First-principles data

Calculations on orthorhombic ordered In0.5Ga0.5P0.5Sb0.5 [No. 25] with MACE-MPA-0 (machine-learned potential) yield a volume of 28 Å³/atom.
With PET-OMAD-S (machine-learned potential), we obtain for trigonal HgMg2Pt2Si2Tl [No. 156] (2 + 2 superlattice) a volume of 20 Å³/atom.
With SevenNet-l3i5 (machine-learned potential), we obtain for orthorhombic ordered Ta0.5Nb0.5O2F [No. 51] (2 + 2 superlattice) a volume of 16 Å³/atom.
With DFT (PBEsol), we obtain for rhombohedral Pb3SnTe4 [No. 160] a volume of 33 Å³/atom.
With PW91, we obtain for tetragonal AgPt [No. 123] (1 + 1 superlattice) a volume of 17 Å³/atom.
Calculations on Mo2SSe2Te [Pm] with DFT (LDA) yield a volume of 20 Å³/atom.
Calculations on hexagonal AgCo2Pd [No. 187] (1 + 1 superlattice) with PET-OMat-S (machine-learned potential) yield a volume of 14 Å³/atom.
With optB88-vdW, we obtain for Sc2NbVSi4 [Pm] (1 + 1 superlattice) a volume of 16 Å³/atom.
With PET-OMAD-S (machine-learned potential), we obtain for Sr2ZrTiO6 [P4/mmm] (1 + 1 superlattice) a volume of 13 Å³/atom.
With GFN1-xTB (tight binding), we obtain for trigonal tungsten sulfoselenide (WSeS) [No. 164] (4 + 4 superlattice) a volume of 18 Å³/atom.
Calculations on tetragonal ordered PbSnTe0.5S0.5Se [No. 123] (3 + 3 superlattice) with rev-vdW-DF2 yield a volume of 30 Å³/atom.
With MACE-MPA-0+D3(BJ) (machine-learned potential), we obtain for orthorhombic ordered In0.5Al0.5As0.25Sb0.75 [No. 25] a volume of 30 Å³/atom.